DFT results

TiH (space group P-42m, no. 111)
functional: GGA-PBEsol
formation enthalpy: -0.4 eV atom⁻¹

Na2Ba2OTe2 (space group I4/mmm)
functional: HSE06
calculated minimum direct band gap: 2.90 eV
density: 4.29 g/cc